Calculated properties

At the HSE06+SOC level, free holes in O5Sr3Ti (space group I4/mcm) shows a Seebeck coefficient at 600 K and a carrier concentration of 1e+18 cm⁻³ of 824 μV K⁻¹, a Seebeck coefficient at 600 K and a carrier concentration of 1e+19 cm⁻³ of 626 μV K⁻¹, a Seebeck coefficient at 600 K and a carrier concentration of 1e+20 cm⁻³ of 427 μV K⁻¹ and a Seebeck coefficient at 600 K and a carrier concentration of 1e+21 cm⁻³ of 230 μV K⁻¹.